compound; system; theory; remark; result
clean W(110) surface; "reaction HfCp(NMe2)3 → Hf(C5H5)(NMe2)2* + NMe2* (HfCp(NMe2)3 = (cyclopentadienyl)tris(dimethylamido)hafnium) at a full inhibitor layer of butanoic acid (bound by nPrCOOH → C4H7O* + O* + ½ H2; 4.0 per nm²), supercell area 1.48 nm², p_gas = 10 Pa"; transition-state theory on rev-vdW-DF2//r2SCAN+rVV10; "not checked against measurements; from a constrained structure, not a true saddle; with estimated vibrations"; decadic logarithm of the rate coefficient in s⁻¹ for reaction out of the adsorbed state at 250 °C -24.2
amorphous SiO2 surface bearing 4.1 OH groups per nm²; "reaction O-H* + Ru(EtCp)2 → O-Ru(EtCp)* + EtCpH (Ru(EtCp)2 = bis(ethylcyclopentadienyl)ruthenium) at a full inhibitor layer of (diethylamino)trimethylsilane (bound by SiMe3(NEt2) + H* → SiC3H9* + C4H11N; 2.8 per nm²), supercell area 1.45 nm², p_gas = 10 Pa"; transition-state theory on ωB97M-V//r2SCAN+rVV10; "not checked against measurements; from a constrained structure, not a true saddle; one patch of a glass that a learned potential made; the slab has a lower form; with estimated vibrations"; decadic logarithm of the rate coefficient in s⁻¹ for reaction out of the adsorbed state at 250 °C -45.0
Si(100)-(2×1), with one Cl on each dimer atom; reaction Ge2H6 → GeH2(GeH3)* + H* (opening one of the surface's Si-Si bonds), 1.18 nm² cell, gas at 10 Pa; transition-state theory on rev-vdW-DF2//r2SCAN+rVV10; "this method missed its lab check on sticking probabilities; a lower path may exist; with estimated vibrations"; decadic logarithm of the rate coefficient in s⁻¹ for reaction out of the adsorbed state at 250 °C -7.8
amorphous TiO2 with 4.1 OH per nm²; "reaction O-[C6H11]* + MoO2Cl2 → O-MoOCl2(O[C6H11])* at a full inhibitor layer of 3-hexyne (bound by hexyne + H* → C6H11*; 2.7 per nm²), 1.46 nm² cell, gas at 10 Pa"; transition-state theory on optB88-vdW//r2SCAN+rVV10; "not checked against measurements; an unconfirmed saddle; one patch of a glass that a learned potential made; with estimated vibrations"; decadic logarithm of the rate coefficient in s⁻¹ for reaction out of the adsorbed state at 400 °C 5.4
amorphous Al2O3 surface bearing 7.2 OH groups per nm²; "reaction O-H* + MoCl5 → O-MoCl4* + HCl at a full inhibitor layer of butylsilane (bound by SiH3(nBu) + H* → SiC4H11* + H2; 2.7 per nm²), supercell area 1.11 nm², p_gas = 10 Pa"; transition-state theory on rev-vdW-DF2//r2SCAN+rVV10; "not checked against measurements; an unconfirmed saddle; one patch of a glass that a learned potential made; the slab has a lower form; with estimated vibrations"; decadic logarithm of the rate coefficient in s⁻¹ for reaction out of the adsorbed state at 400 °C 3.7
amorphous Ta2O5 with 4.7 OH per nm²; "reaction O-[C4H12NSi]* + MoO2Cl2 → O-MoO2Cl* + [C4H12NSi]Cl at a full inhibitor layer of bis(dimethylamino)dimethylsilane (bound by SiMe2(NMe2)2 + H* → SiC4H12N* + C2H7N; 3.1 per nm²), less one molecule per cell,, 1.27 nm² cell, gas at 10 Pa"; transition-state theory on rev-vdW-DF2//r2SCAN+rVV10; "not checked against measurements; one patch of a glass that a learned potential made; the slab has a lower form; with estimated vibrations"; decadic logarithm of the rate coefficient in s⁻¹ for reaction out of the adsorbed state at 400 °C 0.8
non-crystalline Si3N4 with 4.3 NH2 and 4.3 NH groups per square nanometre and MoOF3 grafted onto N by reaction of MoOF4 with a surface N-H group (HF released); reaction MoOF3* + H2 → MoHF3(OH)*, supercell area 1.16 nm², p_gas = 10 Pa; transition-state theory on HSE06-D3(BJ)//r2SCAN+rVV10; "not checked against measurements; its edge-sharing tetrahedra may be unusually reactive; one patch of a glass that a learned potential made; the slab has a lower form; with estimated vibrations"; decadic logarithm of the rate coefficient in s⁻¹ for reaction out of the adsorbed state at 250 °C -11.0
clean Ru(0001) surface; "reaction [C3H8N]* + HfCp(NMe2)3 → NMe2* + [C3H8N]Hf(C5H5)(NMe2)2* (HfCp(NMe2)3 = (cyclopentadienyl)tris(dimethylamido)hafnium) at a full inhibitor layer of trimethylamine (bound by NMe3 → C3H8N* + ½ H2; 3.2 per nm²), supercell area 1.57 nm², p_gas = 10 Pa"; transition-state theory on optB88-vdW//r2SCAN+rVV10; "not checked against measurements; an unconfirmed saddle; with estimated vibrations"; decadic logarithm of the rate coefficient in s⁻¹ for reaction out of the adsorbed state at 250 °C -13.1
clean Mo(110) surface; reaction Ru(tmm)(CO)3 → Ru(tmm)(CO)2* + CO* (Ru(tmm)(CO)3 = tricarbonyl(trimethylenemethane)ruthenium), supercell area 1.12 nm², p_gas = 10 Pa; transition-state theory on rev-vdW-DF2//r2SCAN+rVV10; "this method missed its lab check on sticking probabilities; a lower path may exist; the adsorbed molecule has a nearly broken bond"; decadic logarithm of the rate coefficient in s⁻¹ for reaction out of the adsorbed state at 250 °C 9.6
clean Cu(111) surface; "reaction Hf(NMe2)4 → C8H23HfN4* + H* (by C-H scission; Hf(NMe2)4 = tetrakis(dimethylamido)hafnium) at a full inhibitor layer of acetylacetone (enol) (bound by Hacac → C5H7O2* + ½ H2; 2.7 per nm²), less one molecule per cell,, supercell area 1.48 nm², p_gas = 10 Pa"; transition-state theory on optB88-vdW//r2SCAN+rVV10; "not checked against measurements; the inhibitors move aside, over an unknown barrier; with estimated vibrations"; decadic logarithm of the rate coefficient in s⁻¹ for reaction out of the adsorbed state at 250 °C 3.6
clean Co(0001) surface; "reaction [C4H7O]* + Ru(EtCp)2 → EtCp* + [C4H7O]Ru(EtCp)* (Ru(EtCp)2 = bis(ethylcyclopentadienyl)ruthenium) at a full inhibitor layer of butanal (bound by butanal → C4H7O* + ½ H2; 6.1 per nm²), supercell area 1.47 nm², p_gas = 10 Pa"; transition-state theory on optB88-vdW//r2SCAN+rVV10; "not checked against measurements; a structure isn't fully relaxed; a surface atom is drawn up, over an unknown barrier; from a constrained structure, not a true saddle; with estimated vibrations"; decadic logarithm of the rate coefficient in s⁻¹ for reaction out of the adsorbed state at 250 °C -68.2
amorphous HfO2 surface bearing 6.7 OH groups per nm²; "reaction O-H* + Hf(MeCp)2Me2 → O-Hf(MeCp)Me2* + MeCpH (Hf(MeCp)2Me2 = dimethylbis(methylcyclopentadienyl)hafnium) at a full inhibitor layer of acetic acid (bound by AcOH + OH* → C2H3O2* + H2O; 6.7 per nm²), less one molecule per cell,, supercell area 1.19 nm², p_gas = 10 Pa"; transition-state theory on optB88-vdW//r2SCAN+rVV10; "not checked against measurements; a higher saddle may lie on the way; a surface atom is drawn up, over an unknown barrier; from a constrained structure, not a true saddle; one patch of a glass that a learned potential made; the true top may be higher; with estimated vibrations"; decadic logarithm of the rate coefficient in s⁻¹ for reaction out of the adsorbed state at 250 °C -9.9
bare TiN(100); "reaction [C4H9S]* + SiH2I2 → I* + [C4H9S]SiH2I* at a full inhibitor layer of butanethiol (bound by BuSH → C4H9S* + ½ H2; 5.6 per nm²), less one molecule per cell,, 1.78 nm² cell, gas at 10 Pa"; transition-state theory on rev-vdW-DF2//r2SCAN+rVV10; "not checked against measurements; other bonds change too; the reference layer relaxed to a lower form; with estimated vibrations"; decadic logarithm of the rate coefficient in s⁻¹ for reaction out of the adsorbed state at 400 °C 3.0
Cu2O(100) with 5.6 bridging OH per 100 Å² (model for the native oxide on copper); "reaction O-H* + Ru(tmm)(CO)3 → O-Ru(CO)3(tmm·H)* (Ru(tmm)(CO)3 = tricarbonyl(trimethylenemethane)ruthenium) at a full inhibitor layer of bis(dimethylamino)dimethylsilane (bound by SiMe2(NMe2)2 + H* → SiC4H12N* + C2H7N; 1.4 per nm²), less one molecule per cell,, supercell area 1.43 nm², p_gas = 10 Pa"; transition-state theory on optB88-vdW//r2SCAN+rVV10; "not checked against measurements; with estimated vibrations"; decadic logarithm of the rate coefficient in s⁻¹ for reaction out of the adsorbed state at 250 °C 5.5